With DFT (LDA), we obtain for tetragonal NiW [P4/mmm, No. 123] an elastic constant C<sub>13</sub> of 242.0 GPa, an elastic constant C<sub>33</sub> of 393.3 GPa and an elastic constant C<sub>44</sub> of 173.8 GPa.